Computed values

gas-phase dissociative ionization e⁻ + TaPhF4 → TaPhF3 + F⁺ + 2 e⁻ by r2SCAN-D4//ωB97X-D3(BJ) (remark: not checked against measurements) → thermochemical threshold energy at 0 K 23.74 eV
reaction CF3SO3H(g) + e⁻ → CF3SO2⁻(g) + OH(g), parent molecule: trifluoromethanesulfonic acid by B2GP-PLYP-D3(BJ)//ωB97X-D3(BJ) (remark: not checked against measurements) → thermochemical threshold energy at 0 K 0.23 eV
amorphous In-Ga mixed oxide with a molar In-to-Ga ratio of 3:1, O atom (bonded to 3 In and 1 Ga at 1.86 to 2.55 Å), undefected host, quenched structure no. 1 by LAK on r2SCAN geometries (remark: such values missed their lab check; a learned potential made the glass) → quadrupole coupling C_Q of ¹⁷O 3.24 MHz
decomposition step of surface-bound cyclic CH2CH2CH2CH2CH to cyclic CH2CH2CH2CHCH plus adsorbed H on Ir(211) by rev-vdW-DF2 (remark: not checked against measurements) → reaction energy (each species adsorbed separately) -0.89 eV
periodic stack of TiO2 and GeO2 (100) layers sharing one rutile lattice, 2 and 2 cation planes in turn, stress-free, space group Pmn21, the ideal rutile cell's axes, single domain at 0 K and fixed strain by PBEsol (remark: the same calculation in r2SCAN+rVV10 missed its lab check; undoped rutile TiO2 comes out much too soft) → permittivity between fields of ±1 MV/cm (normal to the layers) 28.2, polarization induced by 1 MV/cm (normal to the layers) 2.41 μC/cm², energy density stored at 1 MV/cm (normal to the layers) 1.19 J/cm³
single interstitial W atom in a-Ru72B28, initially placed in the largest voids and relaxed, averaged over sites by r2SCAN (remark: a learned potential made the glass) → Bader charge of W (at rest) 1.01 e, Bader volume of W (at rest) 12.9 Å³, magnetic moment of W (at rest) 0.0 μB, distance from W to its nearest atom (at rest) 2.34 Å
isolated Co atom on bare Si(100) with tilted surface dimers in p(2×2) order by r2SCAN+rVV10 (remark: this method missed its lab check on barriers; the search for paths was incomplete; the adatom is metastable, as it's lower once it enters or rearranges the surface; it may sink or react before it hops; it lies within the top layers, so is no ordinary adatom; assumes that the spin changes freely along the path) → hopping diffusion barrier in the easiest direction 0.695 eV
a-SiO2 slab with 4.1 surface OH per nm², reaction O-H* + MoO2Cl2 → O-MoO2Cl* + HCl at a full inhibitor layer of butanoic acid (bound by nPrCOOH + OH* → C4H7O2* + H2O; 3.4 per nm²), 1.45 nm² periodic slab, gas held at 10 Pa by transition-state theory on r2SCAN+rVV10 (remark: not checked against measurements; an unconfirmed saddle; one patch of a glass that a learned potential made; the slab has a lower form; with estimated vibrations) → Arrhenius activation energy of the reaction from the adsorbed state (400 °C) 1.59 eV, log10 of the prefactor of the reaction from the adsorbed state in s⁻¹ (400 °C) 13.2, log10 of the rate constant of the reaction from the adsorbed state in s⁻¹ (400 °C) 1.3, log10 of the reverse rate constant in s⁻¹ (400 °C) 12.1, log10 of the reaction probability per collision (400 °C) -10.9
a-InGaZnO4 (cooling rate 270 K/ps), Ga atom (neighbours O at 1.87, 1.90 and 1.91 Å; nearest metal Zn at 2.81 Å; 1.32 Å from the defect) with the most spin in its sphere at an O vacancy (charge +1; the missing O was bonded to 2 In and 1 Ga; nearest metals Ga at 1.3 Å, In at 2.3 Å, In at 3.0 Å, Zn at 3.1 Å and Zn at 3.6 Å) by r2SCAN (remark: a learned potential made the glass; it may ionize in a larger cell; this form is never the stable one in HSE06) → net s spin on the atom (in its PAW sphere) 0.149 electrons, net p spin on the atom (in its PAW sphere) 0.112 electrons, net d spin on the atom (in its PAW sphere) -0.004 electrons
Si cluster model SiH(SiH3)2-H undergoing Si-H oxidation by Cl2 in water, oxidation by a one-step mechanism, 1 mol dm⁻³ etchant, 3 explicit water molecules added by LC-ωPBE-D3(BJ)/SMD//B3LYP-D4 (remark: this method missed its lab check; the change with temperature is unreliable) → log10 of the Eyring rate per bond in s⁻¹ (80 °C, 1 mol/L of etchant) 3.5
2H-WS2 (space group No. 194), Re incorporated on the W sublattice (ReW) by r2SCAN+rVV10 (remark: the spin is unsure) → unpaired electrons (charge +1) 0.0, unpaired electrons (charge 0) 1, unpaired electrons (charge -1) 0.0
wurtzite AlN with Li on 8.33% of the cation sites and P on 8.33% of the cation sites, stress-free, one quasi-random Al40Li4P4N48 cell, single domain by PBEsol (remark: not checked against measurements) → elastic constant C11 328 GPa, elastic constant C12 121 GPa, elastic constant C13 99 GPa, elastic constant C33 269 GPa, elastic constant C44 100 GPa
amorphous In-Ga-Zn-O (In:Ga:Zn = 4:2:3), Zn atom (bonded to 5 O at 2.01 to 2.33 Å), undefected host, quenched structure no. 3 by r2SCAN (remark: such values missed their lab check; a learned potential made the glass) → quadrupole coupling C_Q of ⁶⁷Zn 35.7 MHz, field-gradient asymmetry η 0.15
aqueous-phase oxidation of Al(OH)2(H2O)-SbH2 (a model cluster for AlSb) with H2O2 at the Al-Sb bond, stepwise oxidation mechanism, 3 additional explicit waters, etchant concentration 1 mol/L by ωB97M-V/SMD//B3LYP-D4 (remark: this method missed its lab check; the change with temperature is unreliable; the metal has fewer neighbors than in many solids, so may react far more easily than its film; the metal may hold too few waters; ωB97M-V's barriers on metals are below measured ones) → Gibbs energy barrier at 80 °C (largest rise from the reactants or any minimum reached first) 58.7 kJ/mol, log10 of the Eyring rate per bond in s⁻¹ (80 °C, 1 mol/L of etchant) 4.2
MgO, Se incorporated on the O sublattice (SeO), neutral, defect concentration 1 × 10²⁰ cm⁻³ by r2SCAN + T-matrix and Boltzmann transport (remark: this method missed its lab check) → mean phonon-defect scattering rate (2 THz) 0.74 ns⁻¹, mean phonon-defect scattering rate (3 THz) 4.3 ns⁻¹, mean phonon-defect scattering rate (4 THz) 21 ns⁻¹, mean phonon-defect scattering rate (6 THz) 170 ns⁻¹, mean phonon-defect scattering rate (8 THz) 190 ns⁻¹, mean phonon-defect scattering rate (12 THz) 240 ns⁻¹
Ru (space group No. 194), unsupported (10-10) film with a thickness of 0.7 nm, made, ordered chlorine adlayer of 8.7 atoms per nm² on top of a slab of 6 atomic layers, each face cut at a plane of ruthenium 0.78 Å above the next plane by r2SCAN (remark: magnetic here, unlike the bulk, perhaps spuriously) → height of Cl above the film's highest atom 1.94 Å, shortest distance from adsorbed Cl to Ru 2.36 Å, shortest distance from adsorbed Cl to Cl 2.71 Å